Simulation summary

compound	space group	method	result
intermetallic Er6Ni2Sn	Immm, orthorhombic	DFT-r2SCAN	ε2 at 0.5 eV excluding the intraband (Drude) term 75; ε2 at 0.75 eV excluding the intraband (Drude) term 48; ε2 at 1 eV excluding the intraband (Drude) term 36; ε2 at 1.25 eV excluding the intraband (Drude) term 28; ε2 at 1.5 eV excluding the intraband (Drude) term 23; ε2 at 2 eV excluding the intraband (Drude) term 18
Rb3Rh2O4	Cmcm	DFT-r2SCAN	effective mass of electrons 9.90 m_e
yttrium iridium zinc germanide Y2Ir3ZnGe4	P-4m2, tetragonal	DFT-r2SCAN	reflectivity at 450 nm 38 %; reflectivity at 550 nm 45 %; reflectivity at 633 nm 55 %; reflectivity at 650 nm 57 %
Bi2O2S	P-3m1	DFT-r2SCAN	mean Bader charge on bismuth atoms 1.79 e; mean Bader charge on oxygen atoms -1.25 e; mean Bader charge on sulfur atoms -1.08 e